Computed values

compound  symmetry  theory  volume [Å³ per atom]
Zr2BC  Cmcm  DFT-r2SCAN  13.5
KMnPuCl6  P-31c  r2SCAN+U  30.7
La2Se3  P-3m1  r2SCAN+rVV10  29.9
Ta3S4  C2/m  DFT-r2SCAN  17.4
Ti3Zn4Al2  C2/m  DFT-r2SCAN  15.2
ScHfNi4  F-43m  DFT-r2SCAN  13.4
Sr4Th3UN8  R-3m  DFT-r2SCAN  17.7
Pb2OsO5(OH)  Cm  DFT-r2SCAN  13.7
ZrVRh6  P4/mmm  DFT-r2SCAN  14.3
CeHf2MoO8  Cmmm  r2SCAN+U  13.1
KSrMnBr6  P-31c  r2SCAN+U+rVV10  34.1
CuMnFeTe4  P4_122  DFT-r2SCAN  24.9